## tetragonal MnSe in I-4m2
r²SCAN+SOC results
theoretical E_gap: 2.30 eV
experiment: MnSe (NaCl type, Fm-3m): band gap 2.5 eV

## trigonal Mg2Cd2SSe3 in P3m1, under biaxial strain of +2% in the (11-20) plane, other dimensions fixed
DFT-r2SCAN results
theoretical E_gap: 1.64 eV